{"formula": "tetragonal Al₂CoMn", "sg": "P4/mmm", "xc": "r2SCAN meta-GGA", "volume [Å³/atom]": 12.5}
{"formula": "cubic NiSc", "sg": "Pm3̄m", "xc": "the RPA on a reaction (on r²SCAN's orbitals)", "energy released by reactive uptake of H₂ in the random-phase approximation [eV per molecule]": 1.62}
{"formula": "rhombohedral Mg₂NF", "sg": "R3̄m", "measured": "Mg2NF (tetragonal, I41/amd): density 3.07 g/cm³ (X-ray density, powder X-ray diffraction)", "xc": "r2SCAN meta-GGA", "mass density [g/cm³]": 3.08, "energy above the lowest-energy combination of other phases [meV per atom]": 104, "E_coh per atom [eV atom⁻¹]": 4.19}
{"formula": "tetragonal Mn₂MgSr₂P₂O₂", "sg": "I4/mmm", "xc": "r2SCAN meta-GGA", "highest magnetic moment on any atom [μ_B]": 3.74, "magnetization [T]": 0.00, "FM stabilisation energy against the most favourable competing order [meV per magnetic atom]": -567}
{"formula": "orthorhombic AlInZn₃N₄", "sg": "Pna2₁", "xc": "r2SCAN meta-GGA", "volume [Å³/atom]": 12.2}
{"formula": "triclinic NbHfBa₂Te₆", "sg": "P1̄", "xc": "r2SCAN meta-GGA", "volume [Å³/atom]": 35.0}
{"formula": "monoclinic tellurium(IV) oxide (TeO₂)", "sg": "P2₁/m", "xc": "r²SCAN+D4", "magnetization M [μ_B/atom]": 0.00}
{"formula": "Sr3YScAs4", "sg": "Pnma", "xc": "r2SCAN meta-GGA", "formation energy [eV atom⁻¹]": -1.43}
{"formula": "trigonal Fe₆TaZr₂", "sg": "P3̄m1", "xc": "DFT (PBEsol)", "B0 [GPa]": 190}
{"formula": "rhombohedral AlCu₃P₂", "sg": "R3̄m", "xc": "r²SCAN+rVV10", "formation energy [eV atom⁻¹]": -0.06}
{"formula": "orthorhombic Mn₃V", "sg": "Immm", "xc": "OFR2", "volume [Å³/atom]": 11.1}
{"formula": "tetragonal MgSc₃Si", "sg": "P4/nmm", "xc": "r2SCAN meta-GGA", "mass density [g/cm³]": 2.90, "energy above the lowest-energy combination of other phases [meV per atom]": 69, "E_coh per atom [eV atom⁻¹]": 4.07, "N(EF) [per eV per atom]": 0.71}
{"formula": "monoclinic RhCoFeSbAs₄", "sg": "P2₁/c", "xc": "r²SCAN+rVV10", "highest magnetic moment on any atom [μ_B]": 2.13, "magnetization [T]": 0.00, "absolute spin polarisation at the Fermi level [%]": 0.00, "FM stabilisation energy against the most favourable competing order [meV per magnetic atom]": -10}
{"formula": "monoclinic SnZr₂Se₅", "sg": "Cm", "xc": "r²SCAN+rVV10", "mass density [g/cm³]": 5.30, "energy above the lowest-energy combination of other phases [meV per atom]": 59, "E_coh per atom [eV atom⁻¹]": 4.86}
{"formula": "BiSi2Se6", "sg": "P21", "xc": "r²SCAN+rVV10", "calculated band-gap energy [eV]": 0.74}
{"formula": "orthorhombic WHf₃N₆", "sg": "Cmc2₁", "case": "no spin", "xc": "r2SCAN meta-GGA", "mass density [g/cm³]": 10.93, "E_coh per atom [eV atom⁻¹]": 7.01}
{"formula": "MnFeSe2I", "sg": "R3m", "xc": "r²SCAN+rVV10", "formation energy [eV atom⁻¹]": -0.57}
{"formula": "monoclinic NbLa₂O₄", "sg": "Cm", "xc": "r2SCAN meta-GGA", "volume [Å³/atom]": 15.5}
{"formula": "monoclinic Cu₃O₅B", "sg": "P2₁/c", "xc": "HSE06 hybrid DFT", "calculated Eg (direct) [eV]": 1.80}
{"formula": "monoclinic Ag₃Ru₂As₅", "sg": "Pm", "xc": "r²SCAN+rVV10", "volume [Å³/atom]": 17.2}
{"formula": "cubic RuMnSrKO₆", "sg": "F4̄3m", "xc": "r2SCAN meta-GGA", "mass density [g/cm³]": 5.55, "energy above the lowest-energy combination of other phases [meV per atom]": 80, "E_coh per atom [eV atom⁻¹]": 4.87}
{"formula": "tetragonal InAgAsO₅", "sg": "I4/mmm", "xc": "r²SCAN+rVV10", "mass density [g/cm³]": 6.33, "energy above the lowest-energy combination of other phases [meV per atom]": 305, "E_coh per atom [eV atom⁻¹]": 3.88, "N(EF) [per eV per atom]": 0.37}
{"formula": "triclinic SnZrNiO₆", "sg": "P1̄", "xc": "r²SCAN+U+rVV10", "mass density [g/cm³]": 5.72, "energy above the lowest-energy combination of other phases [meV per atom]": 159}
{"formula": "U4Co4GaAl", "sg": "Pmmm", "xc": "r2SCAN meta-GGA", "volume expansion upon H insertion [%]": 4.0, "average binding energy per H atom in the voids [eV]": 0.40, "incorporated H content x (atoms/f.u.)": 2, "energy above competing phases after full H insertion [meV per atom]": 122, "ΔV per inserted H atom [Å³]": 3.4}